First-principles data

[r²SCAN] Be₃ZnSe₄ in P-43m: excess enthalpy over a mechanical mixture of F-43m ZnSe and F-43m BeSe = 24.07 meV atom⁻¹